Formula & Case & Functional & Remark & Quadrupole coupling C_Q of ⁷¹Ga [MHz] \\
\hline
melt-quenched amorphous InGaZnO$_4$ (quench rate 270 K/ps) & Ga atom (bonded to 4 O; 3.32 Å from the defect) at an O vacancy (charge +2; the missing O was bonded to 1 In, 1 Ga and 2 Zn; nearest metals Ga at 2.2 Å, In at 2.4 Å, Zn at 2.7 Å, Zn at 2.9 Å and Ga at 3.3 Å) & HSE06 on r²SCAN geometries & such values missed their lab check; a learned potential made the glass & 11.2 \\